When ZrTa2N3 (P-3m1) is calculated with r2SCAN meta-GGA (remark: doubtful: it includes the strain energy of another functional's geometry), the formation energy per atom is -1.33 eV atom⁻¹. When Hf₃Si₃N₈ (R3) is calculated with PET-MAD-S 1.6+D3(BJ) (machine-learned potential), the formation energy per atom is -1.40 eV atom⁻¹. We ran DFT (PBE) on indium scandium oxide (InSc₃O₆) (R3̄) and found that its formation energy per atom is -3.00 eV atom⁻¹. When Ge₂Ga₂Te₅ (P3̄m1) is calculated with r2SCAN meta-GGA (remark: doubtful: it includes the strain energy of another functional's geometry), the formation energy per atom is -0.12 eV atom⁻¹. When Sr₃Hg intermetallic (Fm3̄m) is calculated with PET-OMAD-S (machine-learned potential), the formation energy per atom is -0.10 eV atom⁻¹. When GeSi₄C₄Sn (R3m) is calculated with DFT-LDA (remark: doubtful: it includes the strain energy of another functional's geometry), the formation energy per atom is -0.05 eV atom⁻¹. We ran SevenNet-0 (machine-learned potential) on scandium indium gallium nitride (Sc₂InGaN₄) (P4/mmm) and found that its formation energy per atom is -0.93 eV atom⁻¹. When Ag2Cu3Al3 (P-6m2) is calculated with SevenNet-l3i5 (machine-learned potential), the formation energy per atom is 0.04 eV atom⁻¹. We ran DFT (PBE) on a two-dimensional (2D) nanosheet of aluminum nitride (AlN) and found that its formation energy per atom is -0.89 eV atom⁻¹. When sodium bismuth oxide (NaBiO₂) (C2/m) is calculated with r2SCAN meta-GGA (remark: doubtful: it includes the strain energy of another functional's geometry), the formation energy per atom is -1.38 eV atom⁻¹. When AlGa₂As₂Sb (P3m1) is calculated with TPSS, the formation energy per atom is -0.27 eV atom⁻¹. When calcium tin titanium oxide (Ca₂SnTiO₆) (P4/mmm) is calculated with SevenNet-0 (machine-learned potential), the formation energy per atom is -2.61 eV atom⁻¹. When cadmium indium aluminum oxide (CdInAlO₄) (R3m) is calculated with DFT (PBEsol), the formation energy per atom is -1.96 eV atom⁻¹. We ran MS2 on Al₃P₂As (I4̄m2) (remark: doubtful: it includes the strain energy of another functional's geometry) and found that its formation energy per atom is -0.71 eV atom⁻¹. When CuInH₂O₂ (C2) is calculated with DFT (PBEsol), the formation energy per atom is -0.70 eV atom⁻¹. We ran SevenNet-0 (machine-learned potential) on NbW3 (Cmmm) and found that its formation energy per atom is -0.08 eV atom⁻¹.